Calculated properties

- barium copper arsenide (BaCuAs₂) in Cmcm, -1% biaxial strain in the (001) plane: HSE calculated bandgap energy 0.0 eV
- MgMo2O4 in Fd-3m, at 9 GPa: WC calculated bandgap energy 0.0 eV
- AuK₂Br₂Cl₂ in Cmmm: HSEsol (remark: doubtful: a missing or small moment may come from starting with too little spin, or none) calculated bandgap energy 0.0 eV
- intermetallic Cr₂Mn in Cmcm, -0.8% biaxial strain in the (010) plane: HSE calculated bandgap energy 0.0 eV
- InLaCN₂O₂ in P3m1: r²SCAN+rVV10 calculated bandgap energy 2.7 eV
- ordered Al₀.₅Ga₀.₅N in R3m, +0.8% biaxial strain in the (0001) plane: rMGGAC calculated bandgap energy 3.3 eV
- InAl3Se4 in P63mc: DD-RSH-CAM calculated bandgap energy 2.1 eV
- tin germanide (SnGe₅) in Imm2, +3% biaxial strain in the (010) plane: HSEsol (remark: doubtful) calculated bandgap energy 0.2 eV
- intermetallic MgIr₃ in Imm2: HISS+SOC calculated bandgap energy 0.0 eV
- ordered SnS₀.₅Se₁.₅ in P1̄: r²SCAN calculated bandgap energy 0.7 eV
- AlGa₂N₂P in Imm2, +1.5% biaxial strain in the (100) plane, other dimensions held: HSE calculated bandgap energy 0.8 eV
- intermetallic NbTi in Cmmm: HSE calculated bandgap energy 0.0 eV
- ruthenium platinum oxide (RuPtO₄) in Cmmm: HSE12s+SOC (remark: doubtful) calculated bandgap energy 1.2 eV
- ordered Ba₀.₅Sr₀.₅O₂ in Amm2: HSE calculated bandgap energy 4.1 eV
- copper aluminum fluoride (CuAlF₆) in R3̄: HSE calculated bandgap energy 3.8 eV
- sodium hydrogen selenide in Ama2: RS-DDH calculated bandgap energy 4.9 eV
- intermetallic TiNbMoPt in F4̄3m: HSE calculated bandgap energy 0.0 eV
- CsKAgSb in P21/m: r²SCAN+D3(BJ)-ATM calculated bandgap energy 1.3 eV
- Sr₃SSe₂ in P3̄m1, at 2 GPa: M05 calculated bandgap energy 4.2 eV
- Sn₃Fe₆Si₂Ge in Immm: GGA-PBEsol calculated bandgap energy 0.0 eV
- Al₄SbBi₃ in P4̄3m: HSE12s calculated bandgap energy 0.8 eV
- MgAs2 in I4122: r²SCAN calculated bandgap energy 1.2 eV
- Zn₂MgSeTe₂ in P3m1, +3.6% uniaxial strain along [0001]: DFT-LDA calculated bandgap energy 0.3 eV
- ordered Ta₀.₂₅Nb₀.₇₅S₂ in C2/m: r²SCAN+D3(BJ) calculated bandgap energy 0.0 eV
- intermetallic Ag₃Zn in I4/mmm: r²SCAN+rVV10 calculated bandgap energy 0.0 eV
- NaC₂Se₂ in C2/m: DD-RSH-CAM calculated bandgap energy 1.8 eV
- Au₄Ca₄Sb₃As in Imm2: HSEsol+SOC calculated bandgap energy 0.0 eV
- Os₃Sc₃Ge₂Si in P6̄2m: vdW-DF2 calculated bandgap energy 0.0 eV
- AuK₂Br₃Cl in Amm2: r²SCAN+SOC (remark: doubtful: a missing or small moment may come from starting with too little spin, or none) calculated bandgap energy 0.0 eV
- InBi in P4/nmm, +2.4% biaxial strain in the (001) plane, other dimensions held: HSE calculated bandgap energy 0.0 eV
- intermetallic IrCuAl₂ in Cmme: HSE calculated bandgap energy 0.0 eV
- Cu₂Na₄RbCsS₄ in Cmmm: DD-RSH-CAM calculated bandgap energy 4.4 eV